{"compound": "3C-SiC", "space_group": "F-43m", "system": "La on Si's site, charge -1, no free-carrier scattering", "method": "HSE06 (partly with r2SCAN force constants) + T-matrix and Boltzmann transport", "remark": "the same calculation in r2SCAN missed its lab check on dopants that give free carriers; the defect's scattering is probably a little low; may not be converged in the phonon mesh; rough, as it's largely extrapolated to long waves; from a small supercell, whose images affect the defect strongly", "lattice thermal conductivity at room temperature for a defect concentration of 1 × 10²¹ cm⁻³ [W/mK]": 47.2}